Computed values

When a Hf_i⁰ center in tetragonal ZrHf3O8 (P-42m) (periodic cell with 24 atoms) is calculated with PBE, the calculated largest energy gap near the Fermi level is 2.254 eV and the calculated gap between the highest occupied and lowest unoccupied levels is 1.073 eV.

When a Vac_Se⁰ center in a sheet of Sn2SeS3 (periodic cell with 36 atoms) is calculated with PBE (remark: doubtful: the cell's symmetry or starting geometry may have kept it from a lower structure), the calculated largest energy gap near the Fermi level is 1.226 eV and the calculated gap between the highest occupied and lowest unoccupied levels is 0.000 eV.

In the lab, undoped CdSe (sphalerite, F-43m) shows a band gap of 1.7 eV (300 K, direct). When a neutral Se vacancy in zinc-blende CdSe (F-43m) (32-atom cell) is calculated with PBEsol, the calculated largest energy gap near the Fermi level is 1.399 eV and the calculated gap between the highest occupied and lowest unoccupied levels is 1.399 eV.

When a Se_N center (site 3 of 4) in monoclinic Si2GeN4 (P2_1/m) (1 out of 16) is calculated with r2SCAN, the calculated largest energy gap near the Fermi level is 1.368 eV and the calculated gap between the highest occupied and lowest unoccupied levels is 0.465 eV.

When α-quartz BeF2 is calculated with optB86b-vdW, the calculated largest energy gap near the Fermi level is 8.609 eV and the calculated gap between the highest occupied and lowest unoccupied levels is 8.609 eV.

We ran r2SCAN on CdAl4O7 (C2/c) and found that its calculated largest energy gap near the Fermi level is 3.772 eV and its calculated gap between the highest occupied and lowest unoccupied levels is 3.772 eV.

We ran AM05 on Sc substituting for Ti in GeTiO4 (P-421m) (1 in 4) and found that its calculated largest energy gap near the Fermi level is 1.651 eV and its calculated gap between the highest occupied and lowest unoccupied levels is 0.000 eV.

When a Vac_O⁰ center in cubic MnTiBa2O6 (Fm-3m) (periodic cell with 30 atoms) is calculated with PBEsol (remark: not the ground state; doubtful: the moment doesn't fit the electron count, so bands are partly filled on this k-mesh), the calculated largest energy gap near the Fermi level is 0.806 eV and the calculated gap between the highest occupied and lowest unoccupied levels is 0.000 eV.

When a Ga_i⁰ center in trigonal Ga3PAs2 (P3m1) (periodic cell with 24 atoms) is calculated with PBEsol, the calculated largest energy gap near the Fermi level is 0.305 eV and the calculated gap between the highest occupied and lowest unoccupied levels is 0.000 eV.

When Al2PAs (R3m) (under +1% of biaxial strain in the (0001) plane ({111} on the underlying cubic axes)) is calculated with LAK, the calculated largest energy gap near the Fermi level is 2.167 eV and the calculated gap between the highest occupied and lowest unoccupied levels is 2.167 eV.

When tetragonal NbRb3O8 (I-42m) is calculated with LDA, the calculated largest energy gap near the Fermi level is 2.676 eV and the calculated gap between the highest occupied and lowest unoccupied levels is 2.676 eV.

As measured, Si0.5Ge0.5 (alloy, amorphous) has an optical gap of 1.45 eV (film, hydrogenated a-Si,Ge:H, about 50 at.% Ge, glow discharge, Tauc plot). When a neutral Li interstitial in zinc-blende SiGe (F-43m) (54-atom cell) is calculated with TPSS, the calculated largest energy gap near the Fermi level is 0.557 eV and the calculated gap between the highest occupied and lowest unoccupied levels is 0.000 eV.